According to r2SCAN+U, the (10-1) surface of Fe2O(SO4)2 (C2/m) has a surface energy of 0.45 J/m².

At the r2SCAN meta-GGA level, the (110) surface of tetragonal KCa2LaF8 (#139) shows a surface energy of 0.54 J/m².

According to r2SCAN meta-GGA, the (114) surface of tetragonal strontium yttrium tantalate (Sr2YTaO6) (#87) has a surface energy of 1.36 J/m².

At the r2SCAN meta-GGA level, the (101) surface of triclinic ordered Hf0.875Zr0.125O2 (#2) shows a surface energy of 1.50 J/m².